The (100) facet of RbLiSe in P4/nmm (11.4 Å thick) was studied in HSE06, where its electron affinity equals 1.7 eV.

The (100) surface of Cs2HfCl4Br2 in C2/m (19.1 Å film) was studied in r2SCAN+SOC, where its electron affinity equals 2.3 eV.

The (010) facet of ordered Ge0.75Si0.25 in Pmc2_1 (13.7 Å thick hydrogen-passivated film) was studied in HSE06, where its electron affinity equals 3.3 eV.

A two-dimensional (2D) nanosheet of Bi4Sb2SeTe8 in Cm (1 layer thick) was studied in HSE06+D3(BJ) (remark: doubtful), where its electron affinity equals 4.4 eV.

The (001) facet of YS2 in P2_1/c (3.9 Å thick) was studied in PBEsol, where its electron affinity equals 3.8 eV.

The (10-10) facet of Na2ThF6 in P321 (20.7 Å thick) was studied in HSE06, where its electron affinity equals 0.8 eV.

Within r2SCAN+SOC, the (110) surface of ScSeS in C2/m (14.5 Å film) is found to have an electron affinity of 3.5 eV.

Within PBEsol, the (110) facet of MgVO3 in Cmcm (9.3 Å thick) is found to have an electron affinity of 3.5 eV.